Calculations on LaAgOS (P4/nmm, tetragonal) (element: Ag) with r2SCAN, harmonic yield a r2SCAN frequency of the lowest optical mode at Γ (negative values denote imaginary frequencies) of 35 cm^-1, a r2SCAN wavenumber of the highest optical mode at Γ excluding the non-analytical term of 461 cm^-1, a r2SCAN minimum phonon frequency ω_min over cell-doubling modes (< 0 if imaginary) of 12 cm^-1, a largest imaginary phonon frequency (r2SCAN, given as negative, 0 if none) of 0 cm^-1, a highest phonon frequency calculated with r2SCAN of 539 cm^-1 and an average phonon frequency (r2SCAN) of 193 cm^-1.